First-principles data

Compound  Case  Theory  Remark  Result
PH2 adsorbed on the Rh (100) facet  -  optB88-vdW//rev-vdW-DF2  the same calculation in rev-vdW-DF2 missed its lab check  ΔE_form (ref. PH3(g) and H2(g)) -2.09 eV
O interstitial near the amorphous HfO2/amorphous InGaZnO4 interface  3.2 Å into the amorphous HfO2 from interface 2, bonded to 1 Hf + 1 O at charge +2, bonded to 1 Ga + 2 In + 1 Zn at charge -2, Fermi level at the VBM of amorphous InGaZnO4, against O2 molecules  DFT-r2SCAN  one site in one model; the defect moves or rebonds away from this site; not converged with the cell's size; its depth differs with its charge; not checked against measurements  E_f (q = -2) 2.22 eV
SiH2CH3 adsorbate on delta-Ni2Si(100) indexed with b < a < c, Ni termination, precovered with CH3 at 7.6 nm⁻²  1.05 nm² cell  rev-vdW-DF2  this method missed its lab check on clean surfaces; the surface itself rearranges; the layer rearranges into a higher form than its reference, and a lower one may exist; the search may have missed a lower arrangement of the layer  formation energy referenced to gas-phase CH4, SiH4 and H2 0.25 eV; adsorption energy relative to that on the clean surface (positive = destabilized) 1.99 eV
atomic H adsorbed on Ir(211) precovered with 5.5 O per nm²  1.09 nm² cell  RPBE//rev-vdW-DF2  the same calculation in rev-vdW-DF2 missed its lab check on clean surfaces  formation energy E_f with respect to gaseous H2 -0.33 eV; adsorption energy relative to that on the clean surface (positive = destabilized) 0.32 eV
an O vacancy near the interface of amorphous La2O3 on amorphous HfO2  0.4 Å into the amorphous La2O3 from interface 2, at a site bonded to 1 Hf + 3 La, Fermi level at the VBM of amorphous La2O3, against O2 molecules  DFT-HSE06  one site in one model; not checked against measurements  E_f (q = +1) 2.58 eV; E_f (q = 0) 6.39 eV
interstitial F near the interface of amorphous Al2O3 on amorphous InGaZn4O7  0.1 Å into the amorphous Al2O3 from interface 1, bonded to 1 Al + 1 Zn at charge +1, bonded to 2 Al at charge -1, Fermi level at the VBM of amorphous InGaZn4O7, against F2 molecules  DFT-r2SCAN  one site in one model; includes a wider rearrangement of the stack; the defect moves or rebonds away from this site; not converged with the cell's size; not checked against measurements  E_f (q = +1) -0.96 eV; E_f (q = 0) -1.30 eV; E_f (q = -1) -1.22 eV
CH2OH on PF3/Mo(110) at a precoverage of 3.6 PF3/nm²  1.12 nm² cell  optB88-vdW//rev-vdW-DF2  the same calculation in rev-vdW-DF2 missed its lab check on clean surfaces  formation energy referenced to gas-phase CH4, H2O and H2 0.21 eV; adsorption energy relative to that on the clean surface (positive = destabilized) -0.27 eV
H adsorbed at the Si termination of IrSi(011) (b < a < c axis convention) in the presence of 12.7 pre-adsorbed H per nm²  1.57 nm² cell  optB88-vdW//rev-vdW-DF2  the same calculation in rev-vdW-DF2 missed its lab check on clean surfaces  formation energy E_f with respect to gaseous H2 -0.19 eV; adsorption energy relative to that on the clean surface (positive = destabilized) 0.10 eV
O interstitial near the amorphous HfO2/amorphous InGaZn4O7 interface  0.3 Å into the amorphous HfO2 from interface 2, bonded to 1 O at charge +2, bonded to 1 Hf + 1 In + 1 Zn at charge -2, Fermi level at the VBM of amorphous InGaZn4O7, against O2 molecules  DFT-HSE06  one site in one model; includes a wider rearrangement of the stack; not converged with the cell's size; not checked against measurements  E_f (q = -1) 3.18 eV; E_f (q = -2) 4.95 eV
substitutional F on the O site in amorphous Ga-Zn-O (Ga:Zn = 5:1)  at an O site originally bonded to Ga at 1.81 Å, Ga at 1.92 Å, Zn at 2.02 Å, Fermi level at the conduction band minimum, against ½F2 and ½O2  HISS  a learned potential made the glass; not checked against measurements; one site in one model; the ion has left its site, so it's more like an interstitial near a neutral vacancy  E_f (q = -1) 0.30 eV
CC(O)CHC(CF)O adsorbed on Al/Cu-terminated η2-CuAl(001) (axes b < c < a)  -  r2SCAN+rVV10//rev-vdW-DF2  the same calculation in rev-vdW-DF2 missed its lab check; the surface itself rearranges; some starts fell apart, so it may be short-lived  ΔEf [CH4(g)/H2O(g)/HF(g)/H2(g) reference] 7.82 eV
interstitial O defect in the near-interface region of an amorphous HfO2/monolayer MoS2 stack  0.4 Å into the monolayer MoS2 from interface 1, bonded to 3 Hf at charge +1, bonded to 3 Hf at charge -2, Fermi level at the VBM of monolayer MoS2, against O2 molecules  HSE06+D3(BJ)  one site in one model; includes a wider rearrangement of the stack; the defect moves or rebonds away from this site; not converged with the cell's size; not checked against measurements  E_f (q = 0) -0.75 eV
O vacancy near the interface of a Hf0.5Zr0.5O2 and SiO2 bilayer on Si(001), Hf0.5Zr0.5O2 outermost  1.3 Å into the amorphous SiO2 from interface 4, the lower (001) face of Si against SiO2, at a site bonded to 2 Si, Fermi level at the VBM of Si, against O2 molecules  HISS  one site in one model; not checked against measurements  E_f (q = +2) 6.45 eV; E_f (q = +1) 6.73 eV; E_f (q = 0) 6.03 eV
interstitial H near the interfaces of the HfO2/SiO2 stack on Si(110)  0.6 Å into the Si from interface 1, the upper (110) face of Si against SiO2, bonded to 1 Si at charge +1, bonded to 1 Si at charge -1, Fermi level at the VBM of Si, against H2 molecules  DFT-r2SCAN  one site in one model; its depth differs with its charge; not checked against measurements  E_f (q = -1) 1.84 eV
interstitial O in amorphous In-Zn-O with an In/Zn atomic ratio of 5/1  at a site where it rests at charge 0 as a peroxide ion, with O bonded to In at 2.19 Å, In at 2.20 Å, In at 2.64 Å, and O bonded to In at 2.13 Å, In at 2.29 Å, Fermi level at the conduction band minimum, against ½O2  DD-PBE0  a learned potential made the glass; not checked against measurements, and a related check on crystals missed; one site in one model  E_f (q = -2) -0.91 eV
an Al vacancy near the interface of SiO2 on the polar faces of Al0.25Ga0.75N  5.9 Å into the Al0.25Ga0.75N from interface 1, the metal face, (0001), of Al0.25Ga0.75N against SiO2, at a site bonded to 4 N, Fermi level at the VBM of Al0.25Ga0.75N, against fcc Al  DFT-r2SCAN  one site in one model; the defect moves or rebonds away from this site; not converged with the cell's size; an unsure charge correction; not checked against measurements  E_f (q = +3) 8.30 eV
SiH2Cl adsorbed on Co/Si-terminated CoSi(100) precovered with 0.6 iPr-dad per nm²  1.56 nm² cell, iPr-dad: 1,4-diisopropyl-1,4-diazabutadiene  RPBE//rev-vdW-DF2  the same calculation in rev-vdW-DF2 missed its lab check on clean surfaces  formation energy referenced to gas-phase SiH4, HCl and H2 -1.37 eV
CH3N(CH)CHCH on the Co/Si-terminated (110) surface of CoSi2  -  r2SCAN+rVV10//rev-vdW-DF2  the same calculation in rev-vdW-DF2 missed its lab check  formation energy referenced to gas-phase CH4, NH3 and H2 4.18 eV
F_i in a-In-Ga-Zn-O (In:Ga:Zn = 5:1:6)  at a site where it rests at charge -1 as a fluoride ion, with F bonded to Zn at 2.02 Å, In at 2.05 Å, Fermi level at the conduction band minimum, against ½F2  DD-PBE0  a learned potential made the glass; not checked against measurements; one site in one model  E_f (q = -1) -3.29 eV
CHCC on the Al/Ru-terminated (110) surface of RuAl  -  rev-vdW-DF2  this method missed its lab check  ΔE_form (ref. CH4(g) and H2(g)) 3.95 eV
interstitial O in amorphous In-Ga-O with an In/Ga atomic ratio of 3/1  at a site where it rests at charge 0 as a peroxide ion, with O bonded to In at 2.16 Å, In at 2.25 Å, In at 2.45 Å, and O bonded to Ga at 2.01 Å, In at 2.10 Å, Fermi level at the conduction band minimum, against ½O2  HSE06 (relaxed in HSE06)  a learned potential made the glass; not checked against measurements, and a related check on crystals missed; one site in one model  E_f (q = -2) -0.58 eV
SiHCl2 adsorbed on CsCl-type RuSi(110), Ru/Si termination, Cl precoverage 7.2 nm⁻²  0.97 nm² cell  optB88-vdW//rev-vdW-DF2  the same calculation in rev-vdW-DF2 missed its lab check on clean surfaces; the layer rearranges into a higher form than its reference, and a lower one may exist; an adsorbed state may be short-lived  formation energy referenced to gas-phase HCl, SiH4 and H2 -2.12 eV; adsorption energy relative to that on the clean surface (positive = destabilized) 0.94 eV
CH2OH on CH2CHCHCH2/Ru(0001) at a precoverage of 2.0 CH2CHCHCH2/nm²  1.02 nm² cell  optB88-vdW//rev-vdW-DF2  the same calculation in rev-vdW-DF2 missed its lab check on clean surfaces  formation energy referenced to gas-phase CH4, H2O and H2 0.93 eV; adsorption energy relative to that on the clean surface (positive = destabilized) 0.11 eV
CH2 on tetragonal MoSi2(112), Si-terminated, precovered with CH3 (6.5 nm⁻²)  1.24 nm² cell  optB88-vdW//rev-vdW-DF2  the same calculation in rev-vdW-DF2 missed its lab check on clean surfaces; the surface itself rearranges; the layer has a lower arrangement that the search missed; may include a further rebuilding of the surface  ΔE_form (ref. CH4(g) and H2(g)) 0.88 eV; adsorption energy relative to that on the clean surface (positive = destabilized) 0.30 eV
single H atom on IrAl(110) (Al/Ir termination) with 2.9 preadsorbed N(CH3)2 per nm²  1.02 nm² cell  rev-vdW-DF2  this method missed its lab check on clean surfaces  formation energy E_f with respect to gaseous H2 -0.72 eV; adsorption energy relative to that on the clean surface (positive = destabilized) -0.10 eV
interstitial O near the interface of amorphous Al2O3 on bixbyite In2O3(001)  2.7 Å into the amorphous Al2O3 from interface 2, bonded to 1 Al + 1 In + 1 O at charge +2, bonded to 3 Al at charge -2, Fermi level at the VBM of bixbyite In2O3, against O2 molecules  HISS  one site in one model; the defect moves or rebonds away from this site; not converged with the cell's size; its depth differs with its charge; not checked against measurements  E_f (q = -2) 7.36 eV
SiH2I adsorbed on the CH2CHCH2-precovered (1.7 nm⁻²), Ni/Si-terminated NiSi(111) surface  1.16 nm² cell  rev-vdW-DF2  this method missed its lab check on clean surfaces  formation energy referenced to gas-phase SiH4, HI and H2 -1.82 eV; adsorption energy relative to that on the clean surface (positive = destabilized) 0.02 eV
interstitial hydrogen near the interface between Al2O3 and Si(001)  0.5 Å into the amorphous Al2O3 from interface 1, the upper (001) face of Si against Al2O3, bonded to 1 O at charge +1, bonded to 1 Al at charge -1, Fermi level at the VBM of Si, against H2 molecules  DFT-HSE06  one site in one model; not checked against measurements  E_f (q = -1) 1.68 eV
COOH adsorbed on Al-terminated NiAl(100)  -  optB88-vdW//rev-vdW-DF2  the same calculation in rev-vdW-DF2 missed its lab check  formation energy referenced to gas-phase H2O, CH4 and H2 0.21 eV
interstitial O near the interface of Al2O3 on Al0.25Ga0.75N(0001)  0.9 Å into the amorphous Al2O3 from interface 1, the Ga face, (0001), of Al0.25Ga0.75N against Al2O3, bonded to 3 Al at charge +1, bonded to 3 Al at charge -2, Fermi level at the VBM of Al0.25Ga0.75N, against O2 molecules  DFT-r2SCAN  one site in one model; the defect moves or rebonds away from this site; its depth differs with its charge; not checked against measurements  E_f (q = +1) 0.45 eV
SiHI2* on Si-terminated C54-TiSi2(111) with 10.3 preadsorbed CH3* per nm²  1.36 nm² cell  optB88-vdW//rev-vdW-DF2  the same calculation in rev-vdW-DF2 missed its lab check on clean surfaces; the surface itself rearranges; includes a transfer of charge that depends on the cell, and is probably overstated; the layer has a lower arrangement that the search missed; may include a further rebuilding of the surface  formation energy referenced to gas-phase HI, SiH4 and H2 -1.06 eV
O interstitial near the amorphous ZrO2/amorphous SiO2 interface  0.8 Å into the amorphous ZrO2 from interface 1, bonded to 2 O at charge +2, bonded to 3 Zr at charge -2, Fermi level at the VBM of amorphous ZrO2, against O2 molecules  DFT-r2SCAN  one site in one model; not converged with the cell's size; its depth differs with its charge; not checked against measurements  E_f (q = +2) -0.16 eV; E_f (q = -1) 2.20 eV